DFT results

According to HSE06, the neutral V_Ir defect in orthorhombic IrCuIn4 [Fmmm] (24-atom cell) has a D(E) averaged from about 0.4 eV below to about 0.4 eV above E_F of 0.403 states/eV per atom.
According to PBEsol, the neutral Ga_Hf defect (4-fold site) in hexagonal Hf6ZnGa2 [P-62m] (27-atom cell) has a D(E) averaged from about 0.4 eV below to about 0.4 eV above E_F of 0.841 states/eV per atom.